Computed values

[HSE06] V_O near the a-Al2O3/a-SiO2 interface, 0.1 Å deep in the a-SiO2 layer measured from interface 2, bonded to 1 Al and 1 Si (remark: one site in one model; shallow levels aren't counted; a nearby site is lower; a lower state of another sort isn't counted; includes a wider rearrangement of the stack): thermodynamically stable charge state with EF at the valence band maximum of amorphous Al2O3 = 2 e, equilibrium charge state at EF = EC in a-Al2O3 = 0.00 e